Calculated properties

Task: estimate the LAK on r2SCAN geometries result for an O atom (bonded to 1 In and 2 Ga; 3.97 Å from the defect) at interstitial H (charge -1; as a hydroxyl; nearest metals Zn at 2.6 Å, In at 2.8 Å, In at 2.8 Å, Zn at 2.9 Å and Zn at 3.1 Å) in amorphous InGaZnO4 of low density (4.75 g/cm³) (remark: such values missed their lab check; a learned potential made the glass; it may ionize in a larger cell; metals trap two of the electrons, and in HSE06 such forms are almost never as stable as charge +1).
Answer: quadrupole coupling C_Q of ¹⁷O 4.96 MHz